Calculated properties

formula	case	theory	remark	result
amorphous SiO2 surface with an OH density of 4.1 nm⁻²	H2 adsorbed on a full inhibitor layer of methanesulfonic acid (bound by MeSO3H + OH* → CH3SO3* + H2O; 3.4 per nm²), A = 1.45 nm² per cell	r2SCAN+rVV10	one patch of a glass that a learned potential made; the slab has a lower form	nearest-neighbor distance from the molecule's H to surface O 2.67 Å; Bader net charge of the adsorbate 0.00 e
disordered RuO2 layer on Ru(0001), with 3.8 OH per nm² (a model of ruthenium's native oxide)	reaction OH* + H2 → H* + H2O, A = 1.57 nm², P = 10 Pa	transition-state theory on optB88-vdW//r2SCAN+rVV10	r2SCAN+rVV10 missed its lab check on barriers; its electronic state is in doubt; one patch of a glass that a learned potential made	log10 of the net rate per site in s⁻¹ at 150 °C, ignoring competing reactions -4.0; log10 of the net rate per site in s⁻¹ at 250 °C, ignoring competing reactions -2.8; log10 of the net rate per site in s⁻¹ at 350 °C, ignoring competing reactions -2.0; log10 of the net rate per site in s⁻¹ at 450 °C, ignoring competing reactions -1.4
B2 adsorbed on the Rh(111) surface	-	rev-vdW-DF2	-	net atoms-in-molecules (AIM) charge of the adsorbate 0.35 e; ΔΦ (after minus before adsorption) at one adsorbate per 1.01 nm² 0.05 eV; largest harmonic frequency of the adsorbed species 837 cm^-1
a shorted capacitor of polar (Pca21) Hf0.5Zr0.5O2 (001) between Nb(110) electrodes	8 cation planes thick, ordered alloy, bcc Nb strained to fit the film, abrupt single-domain model, polarization counted from cubic fluorite	r2SCAN+rVV10	not checked against measurements	lowest eigenvalue of the in-plane strain tensor of the electrode matched to the film (tension positive) -4.0 %; principal strain ε_max of the electrode constrained to the film lattice (negative if compressive) -2.3 %
an isolated pair of neutral O and La atoms	lowest electronic state found, the interaction energy over the bare nuclei's repulsion	scalar-relativistic r2SCAN	not checked against measurements	Coulomb screening function at an internuclear distance of 0.6 Å 0.0448; Coulomb screening function at an internuclear distance of 0.7 Å 0.0317
S + Sr system (two neutral atoms in free space)	lowest-energy state found, with respect to the isolated atoms	scalar-relativistic ωB97M-V	not checked against measurements	energy relative to the separated atoms at R = 1.8 Å 2.730 eV; energy relative to the separated atoms at R = 2 Å -1.205 eV; energy relative to the separated atoms at R = 2.2 Å -2.928 eV
ligand detachment step Al(N(CH3)3)(a) → Al(a) + N(CH3)3(a) on the Cu(111) slab	-	rev-vdW-DF2	this method missed its lab check	barrier height from the adsorbed reactant to the transition state 0.81 eV
gaseous TiCl3(NHMe)	name: trichloro(methylamido)titanium	ωB97M-V//ωB97X-D3(BJ)	-	N 2p character of the vertically ionized orbital 62 %; Cl 3p character of the vertically ionized orbital 15 %; Ti 3d character of the vertically ionized orbital 10 %; H 1s character of the vertically ionized orbital 8 %; RMS radius of the orbital vacated by vertical ionization 1.7 Å
(111) surface of BaF2	reaction Ba* + F* + Hacac(g) → Ba(acac)* + HF(g) at a top Ba atom (originally bonded to 7 F), surface area of 1.48 nm² per cell	rev-vdW-DF2//r2SCAN+rVV10	not checked against measurements	ΔE_uptake of the ligand 0.39 eV
an isolated pair of neutral Cl and Co atoms	lowest electronic state found	scalar-relativistic r2SCAN	-	highest occupied molecular orbital energy at a separation of 0.5 Å -5.31 eV; highest occupied molecular orbital energy at a separation of 0.6 Å -6.08 eV; highest occupied molecular orbital energy at a separation of 0.7 Å -6.17 eV; highest occupied molecular orbital energy at a separation of 0.8 Å -5.87 eV; highest occupied molecular orbital energy at a separation of 0.9 Å -5.54 eV; highest occupied molecular orbital energy at a separation of 1 Å -4.98 eV
loss of H⁻ from CF3CH2CH3 on gas-phase electron attachment to leave neutral CF3CH2CH2	parent molecule: 1,1,1-trifluoropropane	CCSD(T)//ωB97X-D3(BJ)	not checked against measurements	0 K thermochemical limit for the reaction 3.63 eV
pristine a-InGaZnO4 after adsorption of 6.9 H/nm²	removal of one surface atom as H2O(g), surface area of 1.16 nm² per cell	RPBE//r2SCAN+rVV10	not checked against measurements; a rebuilt layer, which a real surface needn't reach; an upper bound; one patch of a glass that a learned potential made	energy of removal at the most favourable site found, using surface ligands where any are needed 0.48 eV